With HSE06 hybrid DFT, we obtain for a (010) slab of Ag2HgSnS3Te (space group No. 8) (16.3 Å thick film) a surface energy of 0.22 J/m2.

With r2SCAN meta-GGA, we obtain for a (100) slab of ScGeO (space group No. 129) (9.2 Å thick film) a surface energy of 1.08 J/m2.

With DFT-LDA, we obtain for a (010) slab of Sc6NiGa5 (space group No. 65) (6.9 Å thick film) (remark: doubtful: it includes the strain energy of another functional's geometry) a surface energy of 1.46 J/m2.

Calculations on a (100) slab of Sc2In3 (space group No. 83) (10.6 Å thick film) with PET-OMAD-S (machine-learned potential) yield a surface energy of 1.08 J/m2.

Calculations on the (10-10) surface of Sc4PtCu2Ga (space group R-3m) (5.3 Å film) with DFT (PBEsol) yield a surface energy of 1.60 J/m2.

Calculations on the (110) surface of pyrite-type MgTe2 (space group Pa-3) (9.9 Å film) with r2SCAN meta-GGA yield a surface energy of 0.46 J/m2.

Calculations on a (11-20) slab of NaLi2LaP2 (space group No. 164) (8.6 Å thick film) with optB88-vdW (remark: doubtful: it includes the strain energy of another functional's geometry) yield a surface energy of 1.03 J/m2.

With MACE-MPA-0 (machine-learned potential), we obtain for a (110) slab of MnPd3Al4 (space group No. 123) (8.4 Å thick film) a surface energy of 1.25 J/m2.

Calculations on a (100) slab of SrScAs (space group No. 139) (6.6 Å thick film) with r2SCAN meta-GGA yield a surface energy of 0.85 J/m2.

Calculations on a (0001) slab of Ni6Zn8Ga (space group No. 148) (9.7 Å thick film) with DFT (PBEsol) yield a surface energy of 1.47 J/m2.

With PBEsol+SOC, we obtain for a (001) slab of HfCrP (space group No. 62) (11.2 Å thick film) a surface energy of 2.44 J/m2.

With SCAN+rVV10, we obtain for the (001) surface of NdAsO4 (space group I41/a) (5.7 Å film) (remark: doubtful: it includes the strain energy of another functional's geometry) a surface energy of 0.99 J/m2.

Calculations on the (110) surface of HfZr2TiN4 (space group P4mm) (6.7 Å film) with r2SCAN+SOC (remark: doubtful: it includes the strain energy of another functional's geometry) yield a surface energy of 1.51 J/m2.

With r2SCAN meta-GGA, we obtain for a (11-20) slab of La4Zn3Ga (space group No. 166) (13.1 Å thick film) (remark: doubtful: the cell's symmetry or starting geometry may have kept it from a lower structure) a surface energy of 0.84 J/m2.

Calculations on a (010) slab of Pd2NiTe2 (space group No. 72) (11.3 Å thick film) with HSE06 hybrid DFT (remark: doubtful: it includes the strain energy of another functional's geometry) yield a surface energy of 0.16 J/m2.

With r2SCAN+SOC, we obtain for the (11-20) surface of KCdSbCl6 (space group P312) (6.8 Å film) (remark: doubtful: it includes the strain energy of another functional's geometry) a surface energy of 0.12 J/m2.

Calculations on a (100) slab of Ba2MgBi2 (space group No. 36) (7.5 Å thick film) with MS-PBEl (remark: doubtful: it includes the strain energy of another functional's geometry) yield a surface energy of 0.61 J/m2.

Calculations on the (001) surface of Ta6RhPt5 (space group Immm) (17.8 Å film) with optB86b-vdW (remark: doubtful: it includes the strain energy of another functional's geometry) yield a surface energy of 2.90 J/m2.

Calculations on a (001) slab of GeSiO4 (space group No. 113) (16.7 Å thick film) with DFT-LDA (remark: doubtful: it includes the strain energy of another functional's geometry) yield a surface energy of 2.97 J/m2.

Calculations on a (100) slab of Pt7Sn3 (space group No. 12) (15.2 Å thick film) with N12 (remark: doubtful: it includes the strain energy of another functional's geometry) yield a surface energy of 1.06 J/m2.

With HSE06 hybrid DFT, we obtain for a (001) slab of CsC2N5 (space group No. 15) (9.0 Å thick film) a surface energy of 0.05 J/m2.

Calculations on a (11-20) slab of In3Te2 (space group No. 166) (8.6 Å thick film) with DFT (PBEsol) yield a surface energy of 0.35 J/m2.

Calculations on a (110) slab of HfPd5In4 (space group No. 123) (7.0 Å thick film) with DFT (PBEsol) yield a surface energy of 1.06 J/m2.

Calculations on the (111) surface of MgPt3 (space group Pm-3m) (6.8 Å film) with r2SCAN+SOC yield a surface energy of 1.67 J/m2.